Calculated properties

crystal & space group & system & functional & remark & result \\
\hline
Ga6AlP3As4 & Cm, no. 8 & neutral As vacancy (V_As) (site 1 of 4), periodic cell with 42 atoms & HSE06 hybrid DFT & doubtful & total spin moment m_s of the cell 1 μB \\
ordered Ga0.2Al0.8N & Cm, no. 8 & neutral N-on-Al antisite defect (N_Al) (site 1 of 4), periodic cell with 50 atoms & r2SCAN meta-GGA & - & total spin moment m_s of the cell 2 μB; maximum site-projected spin moment 0.672 μB \\